## BaIrGaO6 (space group P312), (11-20) surface, 7.8 Å film
PBEsol results
computed E_gap: 0.00 eV